Computed values

formula	symmetry	functional	total magnetic moment per atom [μB per atom]
AlZn	P$\bar{6}$m2, No. 187	r²SCAN	0.00